Compound	Space group	Case	Functional	Volume per atom [Å³ per atom]
Mg₅S₈Zn₃	R3m	at 2.5 GPa	MACE-MPA-0 (machine-learned potential)	17.0
Pb₇SSe₃Te₃	Cm	-	DFT (r2SCAN)	31.5
Pd₃Rh	Pm-3m	-	DFT-PBE	15.0
AgCl₆CrCs₂	P-3m1	+2% uniaxial strain along [11-20]	PET-OMat-S (machine-learned potential)	31.7
Al₈As₇Sb	Pm	+2% biaxial strain in the (001) plane	DFT-PBEsol	24.2
CdSn3S4	P4mm	at 4 GPa	DFT (LDA)	20.1
C₅PbSi₅Sn	P3m1	-	rev-vdW-DF2	13.7
zinc-blende gallium(III) antimonide	-	-	DFT (LDA)	27.8